Simulation summary

1. rhombohedral AlGa2In4P7 (space group R3m, no. 160), point defect Hg_{In} (site 3 of 4), 1 in 12: r²SCAN+rVV10 energy of substitution 1.7 eV